Calculated properties

Within PBE0-D3(BJ)//ωB97X-D3(BJ), the appearance of F⁺ from gaseous MoH₂F₃ under electron impact (co-products: MoH₂F₂ + 2 e⁻) (remark: not checked against measurements; a ground state's spin is unsure) is found to have a thermochemical onset at 0 K of 21.71 eV. the reaction C₂F₅Br(g) + e⁻ → C₂F₅⁺(g) + Br⁻(g) + e⁻ (parent molecule: bromopentafluoroethane) was studied in B2GP-PLYP-D3(BJ)//ωB97X-D3(BJ) (remark: not checked against measurements), where its thermochemical onset at 0 K equals 8.86 eV. the reaction CoFCl(g) + e⁻ → CoF⁻(g) + Cl(g) was studied in B2GP-PLYP-D3(BJ)//ωB97X-D3(BJ) (remark: not checked against measurements), where its thermochemical onset at 0 K equals 2.88 eV. Within ωB97M-V//ωB97X-D3(BJ), the gas-phase dissociative electron attachment e⁻ + SiMeF3 → SiMeF2⁻ + F (remark: not checked against measurements) is found to have a thermochemical onset at 0 K of 5.36 eV. Within PBE0-D3(BJ)//ωB97X-D3(BJ), the gas-phase dissociative ionization e⁻ + Ge(dmamp) → Ge⁺ + dmamp + 2 e⁻ (dmamp: 1-dimethylamino-2-methyl-2-propoxo) (remark: not checked against measurements) is found to have a thermochemical onset at 0 K of 11.97 eV. Within B2GP-PLYP-D3(BJ)//ωB97X-D3(BJ), the gas-phase dissociative ionization e⁻ + Ti(CF3)(OMe)3 → Ti(CF3)(OMe)2⁺ (rearranged) + OCH3 + 2 e⁻ (remark: not checked against measurements) is found to have a thermochemical onset at 0 K of 10.11 eV. the gas-phase dissociative ionization e⁻ + SiCl2(NH3) → SiCl(NH3)⁺ + Cl + 2 e⁻ was studied in r2SCAN-D4//ωB97X-D3(BJ) (remark: not checked against measurements), where its thermochemical onset at 0 K equals 10.72 eV. the appearance of I⁺ from gaseous SiHFBrI under electron impact (co-products: SiHFBr + 2 e⁻) was studied in ωB97M-V//ωB97X-D3(BJ) (remark: not checked against measurements), where its thermochemical onset at 0 K equals 13.51 eV. the gas-phase dissociative electron attachment e⁻ + ZrMe2 → ZrMe + CH3⁻ was studied in CCSD(T)//ωB97X-D3(BJ) (remark: not checked against measurements; a ground state's spin is unsure; spin-contaminated), where its thermochemical onset at 0 K equals 2.79 eV. the reaction SbF₅(g) + e⁻ → SbF₄⁻(g) + F(g) was studied in PBE0-D3(BJ)//ωB97X-D3(BJ) (remark: not checked against measurements), where its thermochemical onset at 0 K equals -0.53 eV. Within B2GP-PLYP-D3(BJ)//ωB97X-D3(BJ), the gas-phase dissociative ionization e⁻ + GeMe2(tBu) → GeMe2 + tBu⁺ + 2 e⁻ (remark: not checked against measurements; a structure keeps a stray imaginary mode) is found to have a thermochemical onset at 0 K of 8.48 eV. Within PBE0-D3(BJ)//ωB97X-D3(BJ), the gas-phase dissociative ionization e⁻ + CH2=CMeCOOMe → CH3OC(O)CCH2 + CH3⁺ + 2 e⁻ (parent molecule: methyl methacrylate) is found to have a thermochemical onset at 0 K of 14.22 eV. the gas-phase dissociative ionization e⁻ + CF3C≡CF → CF3 + C2F⁺ + 2 e⁻ (parent molecule: tetrafluoropropyne) was studied in PBE0-D3(BJ)//ωB97X-D3(BJ), where its thermochemical onset at 0 K equals 16.34 eV. the gas-phase dissociative ionization e⁻ + Hf(vinyl)Cl3 → Hf(vinyl)Cl2⁺ + Cl + 2 e⁻ was studied in ωB97M-V//ωB97X-D3(BJ) (remark: not checked against measurements), where its thermochemical onset at 0 K equals 12.16 eV. Within CCSD(T)//ωB97X-D3(BJ), the reaction WCl₂(NH₂)(g) + e⁻ → WCl(NH₂)⁻(g) + Cl(g) (remark: not checked against measurements) is found to have a thermochemical onset at 0 K of 3.19 eV. dissociative ionization of gas-phase RuI(CO) by electron impact to give Ru(CO)⁺ + I + 2e⁻ was studied in ωB97M-V//ωB97X-D3(BJ) (remark: not checked against measurements; a ground state's spin is unsure), where its thermochemical onset at 0 K equals 9.78 eV. Within B2GP-PLYP-D3(BJ)//ωB97X-D3(BJ), the gas-phase ion-pair formation e⁻ + BClBr → BBr⁺ + Cl⁻ + e⁻ (remark: not checked against measurements) is found to have a thermochemical onset at 0 K of 9.59 eV. the gas-phase dissociative electron attachment e⁻ + pyrazole → C3H3N2 (SMILES C1=C[N]N=C1) + H⁻ was studied in ωB97M-V//ωB97X-D3(BJ) (remark: not checked against measurements), where its thermochemical onset at 0 K equals 3.88 eV. dissociative electron capture by gaseous NBr₃ to form atomic bromine and NBr₂⁻ (a loose cluster of fragments) was studied in r2SCAN-D4//ωB97X-D3(BJ) (remark: not checked against measurements), where its thermochemical onset at 0 K equals -1.30 eV. dissociative ionization of gas-phase TaCl₃(OH) by electron impact to give TaCl₂(OH)⁺ + Cl + 2e⁻ was studied in PBE0-D3(BJ)//ωB97X-D3(BJ) (remark: not checked against measurements), where its thermochemical onset at 0 K equals 11.44 eV. Within r2SCAN-D4//ωB97X-D3(BJ), the gas-phase ion-pair formation e⁻ + Ge(OMe)3 → Ge(OMe)2⁻ + OCH3⁺ (rearranged) + e⁻ (remark: not checked against measurements) is found to have a thermochemical onset at 0 K of 8.60 eV. Within ωB97M-V//ωB97X-D3(BJ), the gas-phase dissociative ionization e⁻ + Ni(PH3) → Ni + PH3⁺ + 2 e⁻ (remark: not checked against measurements; unsure, as CCSD(T) disagrees; the double hybrid and the other functionals disagree) is found to have a thermochemical onset at 0 K of 10.60 eV. the gas-phase ion-pair formation e⁻ + HMe-amd → CH3NCCH3⁺ + NHMe⁻ + e⁻ (parent molecule: N,N'-dimethylacetamidine) was studied in ωB97M-V//ωB97X-D3(BJ) (remark: not checked against measurements), where its thermochemical onset at 0 K equals 9.06 eV. the gas-phase dissociative electron attachment e⁻ + As2H4 → AsH2AsH + H⁻ (parent molecule: diarsane) was studied in CCSD(T)//ωB97X-D3(BJ) (remark: not checked against measurements), where its thermochemical onset at 0 K equals 2.33 eV. Within B2GP-PLYP-D3(BJ)//ωB97X-D3(BJ), the gas-phase dissociative ionization e⁻ + BiI3 → BiI2 + I⁺ + 2 e⁻ (remark: not checked against measurements) is found to have a thermochemical onset at 0 K of 12.24 eV. the gas-phase ion-pair formation e⁻ + ZnEt(NEt2) → ZnEt⁻ + NEt2⁺ (rearranged) + e⁻ was studied in r2SCAN-D4//ωB97X-D3(BJ) (remark: not checked against measurements), where its thermochemical onset at 0 K equals 7.40 eV. the gas-phase dissociative ionization e⁻ + Nb(NtBu)H3 → NbH3 + NtBu⁺ (rearranged) + 2 e⁻ was studied in PBE0-D3(BJ)//ωB97X-D3(BJ) (remark: not checked against measurements; the double hybrid and the other functionals disagree; a structure keeps a stray imaginary mode), where its thermochemical onset at 0 K equals 11.70 eV. Within r2SCAN-D4//ωB97X-D3(BJ), the appearance of H⁺ from gaseous MnH(CO)₄ under electron impact (co-products: Mn(CO)₄ + 2 e⁻) (remark: not checked against measurements; a ground state's spin is unsure) is found to have a thermochemical onset at 0 K of 16.31 eV. the reaction AsClBr(g) + e⁻ → AsBr⁻(g) + Cl(g) was studied in B2GP-PLYP-D3(BJ)//ωB97X-D3(BJ) (remark: not checked against measurements), where its thermochemical onset at 0 K equals 1.76 eV. Within r2SCAN-D4//ωB97X-D3(BJ), the gas-phase dissociative ionization e⁻ + SeCl3 → SeCl2⁺ + Cl + 2 e⁻ (remark: not checked against measurements) is found to have a thermochemical onset at 0 K of 10.52 eV. Within B2GP-PLYP-D3(BJ)//ωB97X-D3(BJ), the gas-phase dissociative ionization e⁻ + PH2(OMe) → PH2⁺ + OCH3 + 2 e⁻ (remark: not checked against measurements) is found to have a thermochemical onset at 0 K of 13.12 eV. Within r2SCAN-D4//ωB97X-D3(BJ), the gas-phase dissociative electron attachment e⁻ + RhI2 → RhI⁻ + I (remark: not checked against measurements; a ground state's spin is unsure) is found to have a thermochemical onset at 0 K of 0.71 eV.